Computed values

We ran r2SCAN0, of the electrons alone, at long wavelengths on Sr4CaO5 (space group I4/m, No. 87) and found that its optical birefringence is 0.001 and its index of refraction (n) is 1.797. We ran r2SCAN, of the electrons alone, at long wavelengths on monoclinic copper germanium sulfide and found that its optical birefringence is 0.253 and its index of refraction (n) is 3.394. When wurtsalt ZnZrN2 is calculated with r2SCANh, of the electrons alone, at long wavelengths, the optical birefringence is 0.274 and the index of refraction (n) is 2.716. When CsHg2I5 (space group P21/m, No. 11) is calculated with r2SCAN, of the electrons alone, at long wavelengths, the optical birefringence is 0.371 and the index of refraction (n) is 2.158. We ran HSE06, of the electrons alone, at long wavelengths on Cd2Ge7O16 (space group P-4b2, No. 117) and found that its optical birefringence is 0.014 and its index of refraction (n) is 1.831. We ran r2SCAN, of the electrons alone, at long wavelengths on strontium orthogermanate (space group P21/c, No. 14) and found that its optical birefringence is 0.034 and its index of refraction (n) is 1.795. We ran HSE06, on the structure from r2SCAN+U, of the electrons alone, at long wavelengths on CaLaFeSnO6 (space group Pc) and found that its optical birefringence is 0.016 and its index of refraction (n) is 2.103. When GeSi7 (space group R-3m) is calculated with r2SCAN, of the electrons alone, at long wavelengths, the optical birefringence is 0.009 and the index of refraction (n) is 3.469.